DFT results

With DD-PBE0 on HSE06 geometries, we obtain for the H-P pair (H(i)–P(N)) in hexagonal GaN (charge 0, spin 1/2, about Cs symmetry, nucleus: Ga with 4 N at 1.95 to 1.97 Å and 1 H at 2.22 Å, 2.22 Å from the atom with the most spin, mean of 2 alike) (remark: this charge is never the stable one; the isotropic part lacks core polarization) an A_iso(⁶⁹Ga) of -39.8 MHz and a dipolar hyperfine coupling T(⁶⁹Ga) (A∥ = A_iso + 2T) of 5.36 MHz.